CrAl, slab cut parallel to the (110) plane, ≈11 Å thick, Al → Zn substitution at the outermost Al sites
functional: GGA-PBEsol
remark: doubtful
electron work function: 4.22 eV

NiNbO4 in #12, (0 0 1) facet, 12.2 Å thick
functional: HSE03
remark: doubtful
electron work function: 6.92 eV

WMoIrAg in #25, (0 1 0) facet, 20.2 Å thick
functional: r²SCAN
electron work function: 4.93 eV

NbWMo4 in #35, (1 0 0) facet, 6.3 Å thick
functional: r²SCAN
electron work function: 3.86 eV

Ti3V2C5, (010) film, about 8 Å thick, with Zr for the outermost Ti
functional: HSE
electron work function: 3.44 eV

Ti6RhCu in #139, (1 0 0) facet, 8.5 Å thick
functional: DFT-LDA
electron work function: 3.65 eV

Li2UN2 in P-3m1, (11-20) surface, 6.9 Å film
functional: DFT-LDA
electron work function: 2.80 eV

Sc2ZrN2 in R-3m, (11-20) surface, 9.6 Å film
functional: r2SCAN+SOC
electron work function: 3.03 eV

ordered PbS0.5Se0.5 in #69, (1 0 0) facet, 10.6 Å thick
functional: GGA-PBEsol
electron work function: 4.35 eV

Ca3Mg2In2 in #71, (1 0 0) facet, 9.3 Å thick
functional: GGA-PBEsol
electron work function: 2.88 eV

Cr2As in #129, (1 0 0) facet, 5.2 Å thick
functional: GGA-PBEsol
remark: doubtful
electron work function: 4.24 eV

BaIn3Bi, (100) film, about 7 Å thick, with Pb for the outermost In
functional: HSE
electron work function: 3.27 eV

CuInSn in #131, (1 0 1) facet, 3.6 Å thick
functional: GGA-PBEsol
electron work function: 4.18 eV

MnCo4Ni4, slab cut parallel to the (100) plane, about 11 Å thick, orientation given in the ordered crystal's axes, with iron in place of the outermost nickel
functional: HSEsol
electron work function: 3.89 eV

CaIrP, slab cut parallel to the (100) plane, about 8 Å thick, orientation given in the ordered crystal's axes, with strontium in place of the outermost calcium
functional: HSE
electron work function: 3.30 eV

brucite-type H2CoO2, atomically thin sheet, 3-layer-thick film
functional: rMGGAC
remark: doubtful: the run may have ended in a false, metastable or unconverged electronic or spin state
electron work function: 1.68 eV